Calculated properties

compound & symmetry & system & theory & remark & result \\
\hline
Pb3Se2Te(110) surface & P2/m & 11.4 Å thick film & r2SCAN & - & calculated electronic band gap 0.75 eV \\
Fe12Hf2P7 & P-6 & point defect Ta(Hf) (18-fold site), 1 of 4 replaced & BEEF-vdW & - & N(E) within ~0.4 eV of E_F 0.752 states/eV per atom; electron spin polarization in an energy window around E_F 6.72 %; total magnetization of the cell 2.671 μ_B; maximum local spin moment 0.948 μ_B \\
Zn2Si2PSb2As & C2 & - & PBEsol+D3(BJ) & - & formation energy 0.07 eV per atom \\
Sn3Mg6Sr2 & P31m & point defect Mg(Sn)⁰, pure-element reservoirs, 33-atom supercell & HSE06 & doubtful: it includes the strain energy of another functional's geometry & formation energy E_f 1.81 eV \\